- AgBr3Fr4 (Cmmm): MS0 (remark: doubtful) direction-averaged hole mass mh (harmonic mean) 1.750 mₑ
- Pt2Si2TiZr (P-4m2): r²SCAN direction-averaged hole mass mh (harmonic mean) 0.570 mₑ
- CdO3Pb (R-3): AK13 direction-averaged hole mass mh (harmonic mean) 2.018 mₑ
- In4SnO8 (C2/m): GGA-PBEsol (remark: doubtful) direction-averaged hole mass mh (harmonic mean) 2.917 mₑ
- KLiBeTe2 (P3m1): vdW-DF3-opt2 direction-averaged hole mass mh (harmonic mean) 0.477 mₑ, isotropic shear modulus μ (Hill approximation) 15.64 GPa, Young's modulus E in the Hill approximation 39.74 GPa, elastic modulus C11 50.03 GPa, elastic modulus C12 23.83 GPa
- ordered SbSe1.5S0.5 (Cm): HSE06+D3(BJ) direction-averaged hole mass mh (harmonic mean) 0.344 mₑ, isotropic shear modulus μ (Hill approximation) 14.27 GPa, Young's modulus E in the Hill approximation 37.37 GPa, frequency of the highest optical mode at Γ in the computed cell 334.1 cm⁻¹, mixing enthalpy with respect to C2/m SbSe2 and C2/m SbS2 -6.809 meV atom⁻¹, ν_VRH 0.310
- Hg2Mg2S5Zn (R3m): r²SCAN direction-averaged hole mass mh (harmonic mean) 0.441 mₑ
- K6S2Se (I4/mmm): GGA-PBEsol (remark: doubtful) direction-averaged hole mass mh (harmonic mean) 3.101 mₑ